First-principles data

Li2I3 [R-3c] | GGA-PBE | average volume per atom 31.7 A^3/atom
Pd3Te [Fm-3m] | PW91 | ΔH_f -0.21 eV/atom
ordered Sn0.75Ge0.25O2 [P2], +2% [010] uniaxial strain, lateral dimensions fixed | GGA-PBE | electron band mass 0.11 m_e
PTaO4 [Cmmm] | HSE | theoretical band gap E_g 0.24 eV
MoSTe [P3m1] | PBE+D3(BJ) | lattice parameter along the a axis 3.320 Å | lattice parameter c 25.72 Å | density 6.915 g/cm³ | mean nearest-neighbour distance 2.539 Å | shortest S–neighbor distance in the first coordination shell 2.414 Å | longest S bond length in the first coordination shell 2.438 Å
Sn2PbBaO6 [P4/mmm], uniaxial strain ∥ [110]: -2% | SevenNet-l3i5 (machine-learned potential) | average volume per atom 14.2 A^3/atom
PtVHfTe6 [P3m1], +0.75% isotropic strain within the (0001) plane | PBE+D3(BJ) | lattice parameter along the a axis 3.932 Å | lattice parameter c 17.65 Å | density 8.364 g/cm³ | mean nearest-neighbour distance 2.761 Å | shortest Pt–neighbor distance in the first coordination shell 2.671 Å | longest Pt bond length in the first coordination shell 2.676 Å
theta-Al2O3, uniaxial strain ∥ [001]: +1.2% | GGA-PBEsol | theoretical band gap E_g 4.47 eV [measured: unstrained Al2O3 (θ, C2/m): band gap 7.4 eV]
Bi2Ag2Au [Cmce], at 1 GPa | GGA-PBE | N(E) within ~0.2 eV of E_F 0.422 states/eV per atom
TaSiC2 [P6_3mc], P3m1 ordered phase, 50% dissimilar pairs | GGA-PBE | N(E) within ~0.4 eV of E_F 0.343 states/eV per atom | energy relative to the P3m1 ordering with 25% unlike pairs 89.00 meV atom⁻¹
MnCdSSe [R3m], +2% isotropic strain within the (0001) plane | SevenNet-0 (machine-learned potential) | strain energy 6.340 meV atom⁻¹ | average in-plane stress (σ_xx + σ_yy)/2 (tensile > 0) 2.447 GPa
Ti2SrCaO6 [P4/mmm], at 6 GPa | GGA-PBE (remark: doubtful) | direction-averaged hole mass m_h (harmonic mean) 1.147 m_e
SnSi5Ge6 [P-4m2], +3.38% shear, axes [110] and [001] | GGA-PBE | strain energy 4.874 meV atom⁻¹ | shearing stress 1.989 GPa
AuSi2N3 [Cmc2_1], +1.2% isotropic strain within the (100) plane | r²SCAN | lattice parameter along the a axis 9.481 Å | b lattice parameter 5.647 Å | lattice parameter c 5.067 Å | density 7.227 g/cm³ | mean nearest-neighbour distance 1.818 Å | shortest Si–neighbor distance in the first coordination shell 1.750 Å
ordered GaSe0.25S0.75 [P3m1] | PET-OMAD-S+D3(BJ) (machine-learned potential) | ΔH_f -0.67 eV/atom
Ba2OCl2 [Ibam] | GGA-PBE (remark: doubtful: it includes the strain energy of another functional's geometry) | ΔH_f -2.62 eV/atom